First-principles data

1H-CaAlSi [P-6m2], (11-20) surface, 4.2 Å film; GGA-PBE; surface energy 1.0 J/m²
strontium nitride Sr2N [R-3m], (11-20) surface, 9.6 Å film; PET-MAD-S 1.6 (machine-learned potential); surface energy 0.6 J/m²
CdHfO3 [R32]; LDA (remark: doubtful: it includes the strain energy of another functional's geometry); formation energy -2.8 eV per atom
ordered AlP0.5As0.5 [P3m1], (11-20) surface, 9.8 Å film; GGA-PBEsol; ionization potential 5.6 eV
CrOCl [Pmmn], sheet, 3 layers; r²SCAN; net magnetic moment 1.0 μB per atom
CuInPI [I212121]; GGA-PBE; theoretical gap between filled and empty levels 0.198 eV
cubic perovskite KNiF3 [Pm-3m]; HSE (remark: not the ground state; doubtful); theoretical widest gap near the Fermi level 5.244 eV [experimental value: band gap = 6.2 eV (cubic perovskite, approximate value)]
intermetallic FeCoNi2 [Pmmm], (110) surface, 4.0 Å film; GGA-PBEsol; surface energy 2.4 J/m²